We ran rev-vdW-DF2 on Al(hfac)(CH3)2 adsorbed on Rh(111) (hfac: hexafluoroacetylacetonate) (remark: this method missed its lab check; a bond is so stretched that an adsorbate may be little more than its pieces; some starts fell apart, so it may be short-lived) and found that its adsorption energy E_ads (negative = bound) is -2.60 eV and its formation energy E_f with respect to solid aluminum and gaseous CH₄, H₂O, HF and H₂ is 6.56 eV.

When WCl₅ precursor or reactant on an unpassivated monoclinic HfO₂(1̄11) surface (coverage 0.76 × 10¹⁴ cm⁻², molecular state) is calculated with r²SCAN+rVV10 (remark: not checked against measurements), the adsorption energy (negative if bound) is -3.73 eV.

When adsorbed C₂F₆ on hydroxylated alpha-Al₂O₃(0001), 15.3 bridging OH/nm² (coverage 0.73 × 10¹⁴ cm⁻², molecular state) is calculated with RPBE-D3//r²SCAN+rVV10 (remark: not checked against measurements), the adsorption energy (negative if bound) is -0.21 eV.

We ran r²SCAN+rVV10 on Mo(NtBu)2(NMe2)2 adsorbed on bare Mo(110) (coverage 0.65 per nm², intact) (remark: this method missed its lab check; at best metastable, as a reacted form is lower in r2SCAN+rVV10) and found that its adsorption energy (negative if bound) is -5.30 eV.